DFT results

We ran r2SCAN+D3(BJ) on C12H4Br4O2 in P21/c (external pressure of 6 GPa) and found that its lattice constant a is 4.278 Å, its lattice constant b is 10.32 Å, its lattice constant c is 12.07 Å, its density is 3.223 g/cm³, its mean distance to the nearest neighbour is 1.326 Å and its shortest distance from C to its first shell of neighbours is 1.077 Å.